Formula & Case & Theory & Remark & log10 of the reactive uptake coefficient at 300 °C, excluding site blocking by the layer \\
\hline
the reaction HCOOH* → CHOH* + O* on Ru(10-15) precovered with 2.2 tmm per nm² & 1.35 nm² cell, tmm: trimethylenemethane & harmonic transition-state theory on optB88-vdW//rev-vdW-DF2 & the same calculation in rev-vdW-DF2 missed its lab check on clean surfaces' barriers; the layer has a lower arrangement that the search missed; counts from the reactant's rearranged layer; the search may have missed a lower arrangement of the layer; any barrier to entering the layer is left out & -0.2 \\